1. M-phase (P21/c) HfO2 (-111) film with 6 layers of metal ions and vacuum on both sides, 1 Hf of the second cation layer replaced by Ba, with 1 O vacancy, per 44 Å² cell, no adsorbates: r2SCAN on r2SCAN+rVV10 geometries (remark: not checked against measurements) solution energy (taking up rock-salt BaO and giving off monoclinic HfO2) 1.862 eV per Ba, change on doping in the vacuum-level step (face near the dopants minus far face) -0.62 eV